Simulation summary

HSE06 on r2SCAN geometries predicts that Se solute atom at an Si lattice site, coherent TB on (111), in SiC (silicon carbide) (F-43m) (a rotation twin, charge 0) (remark: not checked against measurements; a lower structure may be missing) has a segregation energy at the site closest to the fault plane (negative = bound) of 0.173 eV and an E_seg at the most stable site near the fault, negative for binding of -0.124 eV.
HSE06 on r2SCAN geometries gives Bi substituting for N at the I2 intrinsic stacking fault on (0001) in InN (indium nitride) (P6_3mc) (charge 0) (remark: not checked against measurements) a segregation energy at the site closest to the fault plane (negative = bound) of -0.232 eV.